With DFT (r2SCAN), we obtain for Ta<sub>3</sub>Ag (Cmmm) a free-carrier plasma frequency of 5.28 eV, a root-mean-square Fermi velocity of 5.06 ×10⁵ m/s, a ρ<sub>0λ</sub> product of 9.81 ×10⁻¹⁶ Ω m², a minimum plasma energy ħω_p of 4.10 eV, a largest intraband plasma frequency of 5.94 eV and a product of bulk resistivity and mean free path (ρ<sub>0λ</sub>) along the optimal axis of 7.37 ×10⁻¹⁶ Ω m².